First-principles data

r²SCAN+rVV10 gives CdIn30S8Se40Tc in P1, triclinic a calculated density of 5.88 g/cm3.

r²SCAN predicts that B9Ru14 in P6_3/mmc, hexagonal has a calculated density of 10.05 g/cm3, an E_compound − E_competing phases of 39 meV per atom, a cohesive energy of the solid of 6.49 eV/atom and a Fermi-level density of states of 0.42 per eV per atom.